Calculated properties

Crystal, Space group, Functional, Shear modulus [GPa], E-modulus [GPa], Poisson's ratio σ, Theoretical density [g/cm3], Bulk modulus of elasticity [GPa], A^U
Mg₂TaPt₉, No. 123, DFT-r2SCAN, 99.9, 261, 0.31, 18, 226, 0.28
W₃Co₃N, No. 227, DFT-r2SCAN, 123, 323, 0.32, 14.8, 298, 0.11